Compound; Case; Functional; Remark; Result
S/Ge(100), coverage 3.1 S nm⁻², adsorbed on the clean p(2×2) buckled-dimer reconstruction; reaction S(g) → S(surface), cell area 1.28 nm²; RPBE//r2SCAN+rVV10; "r2SCAN+rVV10 missed its lab check on metals; a rebuilt layer, which a real surface needn't reach"; mean reaction energy (from zero up to this coverage) -3.66 eV
gallium nitride; Mg_Ga-Fe_Ga pair, charge 0, spin 2, about Cs symmetry, nucleus: N with 1 Fe at 1.93 Å and 3 Ga at 1.96 to 1.98 Å, 1.93 Å from the atom with the most spin; r2SCAN on HSE06 geometries; in a test radical the isotropic part was over 25% off the all-electron value; "isotropic ¹⁴N hyperfine coupling a 6.96 MHz; axial ¹⁴N hyperfine coupling b (A∥ = a + 2b) 1.37 MHz"